r²SCAN predicts that Si impurity at the Σ9 (114)[1-10] symmetric tilt grain boundary in face-centered cubic Cu (one solute atom per 1.08 nm²) (remark: not checked against measurements) has an E(solute at its as-cleaved free-surface site) − E(solute on a substitutional site in bulk Cu) of -0.35 eV.